{"formula": "rhombohedral K₃NpRh₃S₈", "sg": "R-3m, no. 166", "xc": "DFT-r2SCAN", "volume [Å³/atom]": 22}
{"formula": "Sc6Cu5Ag", "sg": "Cmmm", "xc": "DFT-r2SCAN", "states at the Fermi level per eV per atom of its element (Sc 3d)": 0.78, "states at the Fermi level per eV per atom of its element (Cu 3d)": 0.10, "states at the Fermi level per eV per atom of its element (Ag 4d)": 0.058}
{"formula": "rhombohedral CuPd₈Sr₃", "sg": "R3m, no. 160", "xc": "DFT-r2SCAN", "volume [Å³/atom]": 19}
{"formula": "monoclinic Au₁₁CaCu", "sg": "C2/m, no. 12", "xc": "DFT-r2SCAN", "electrons per atom (filled shells, Cu 3d)": 9.8, "band centre from the Fermi level (filled shells, Cu 3d) [eV]": -2.47, "electrons per atom (filled shells, Au 5d)": 9.8, "band centre from the Fermi level (filled shells, Au 5d) [eV]": -4.32}
{"formula": "La3YIn4", "sg": "P4/mmm", "xc": "DFT-r2SCAN", "remark": "metallic, and in good metals electrons carry most of the heat", "bulk over shear modulus": 2.22, "longitudinal sound speed [km/s]": 3.58, "transverse sound speed [km/s]": 1.90, "mean sound speed [km/s]": 2.12, "Debye temperature [K]": 204, "minimum lattice thermal conductivity [W/(m K)]": 0.43}
{"formula": "NiPd4Au3", "sg": "I4/mmm", "xc": "DFT-r2SCAN", "states at Fermi level with spin-orbit coupling [per eV per atom]": 0.61}
{"formula": "Sc3Mg2Pd3", "sg": "Immm", "xc": "DFT-r2SCAN", "nearest neighbours (Mg–Pd) [Å]": 2.77, "nearest neighbours (Sc–Pd) [Å]": 2.77}
{"formula": "Sc6PtCu5", "sg": "Cmmm", "xc": "DFT-r2SCAN", "plasma frequency [eV]": 4.08, "rms Fermi velocity [×10⁵ m/s]": 4.34, "resistivity times mean free path [×10⁻¹⁶ Ω m²]": 13.8, "lowest plasma frequency [eV]": 3.68, "highest plasma frequency [eV]": 4.66, "resistivity times mean free path along best axis [×10⁻¹⁶ Ω m²]": 11.2}
{"formula": "Ir5ZnGa4", "sg": "P4/mmm", "xc": "DFT-r2SCAN", "nearest neighbours (Ir–Ga) [Å]": 2.56, "nearest neighbours (Ir–Zn) [Å]": 2.63}
{"formula": "hexagonal Sc3In", "sg": "P63/mmc", "xc": "DFT-r2SCAN", "bulk modulus [GPa]": 68}
{"formula": "tetragonal CuFe₂Pd₃", "sg": "P4/mmm, no. 123", "xc": "DFT-r2SCAN", "colour CIELAB (L*)": 82, "colour CIELAB (a*)": 1, "colour CIELAB (b*)": 1, "colour CIELAB (C*)": 1}
{"formula": "orthorhombic CoPt₃Sc₄", "sg": "Pmmm, no. 47", "xc": "DFT-r2SCAN", "density [g/cm³]": 9.91}